Simulation summary

Compound  Symmetry  Functional  Remark  Excess enthalpy over a mechanical mixture of Imma CaZrN$_{2}$ and Imma SrZrN$_{2}$ [meV/atom]
SrCaZr$_{2}$N$_{4}$ (strontium calcium zirconium nitride)  Imma  r2SCAN-L  doubtful: it includes the strain energy of another functional's geometry  64.77
Sr3CaZr4N8  C2/m  LDA  doubtful: it includes the strain energy of another functional's geometry  35.77
SrCa3Zr4N8  C2/m  r2SCAN-L  doubtful: it includes the strain energy of another functional's geometry  31.10